r²SCAN on HSE06 geometries run on Si (silicon), substitutional Y, charge 0, spin 1/2, about C1 symmetry, nucleus: Si with 4 Si at 2.35 to 2.36 Å, 5.32 Å from the atom with the most spin (remark: sensitive to the k-mesh) finished: net spin on the atom (in its Voronoi cell) = 0.028 electrons